[PBEsol] ZrCu5 (P6/mmm), Ta_Zr, 1 in 6: substitutional energy = 1.80 eV